compound	space group	system	method	remark	result
CoMgGeO4	Imma, no. 74	(010)-plane biaxial strain: +0.5%	LDA	-	calculated band-gap energy 0.18 eV
PtCoSi4	R-3m	at 16 GPa	PW91	-	calculated band-gap energy 0.00 eV
Zn2SeTe	R3m, no. 160	ε_[0001] = -1%, uniaxial	RPBE	-	lowest zone-center optical phonon frequency (negative if imaginary) 45.41 cm^-1
SnGe7	Pmm2, no. 25	-	PBE+rVV10L	doubtful: it includes the strain energy of another functional's geometry	E_f 0.02 eV atom⁻¹
VZr	Cmmm, no. 65	-	PBE	not the ground state	cell volume per atom 18.2 Å³ per atom
Al6P5As	Cm, no. 8	-	MACE-MPA-0 (machine-learned potential)	without LO-TO splitting	top zone-centre optical mode 412 cm^-1
Ge3Si3N8	P-6, no. 174	(0001)-plane biaxial strain: -2%	PBE	-	calculated band-gap energy 3.22 eV
RuVLi3O5	P-1, no. 2	-	r2SCAN	-	net magnetic moment μ 0.10 μ_B/atom
MoCrMg2O8	Amm2, no. 38	-	PBEsol	-	E_f -2.29 eV atom⁻¹
Fe8Mn15B6	Fm-3m, no. 225	-	PBE	-	calculated band gap on the k-point mesh, which may exceed the true gap (0 if below 0.1 eV) 0.00 eV
Pb2NbTiO6	P4mm	-	PBEsol	-	electronic DOS in a window of about ±0.2 eV centered on the Fermi energy 0.257 states/eV per atom
Ge4SiC3	P3m1, no. 156	-	PBEsol	-	electronic DOS in a window of about ±0.2 eV centered on the Fermi energy 0.218 states/eV per atom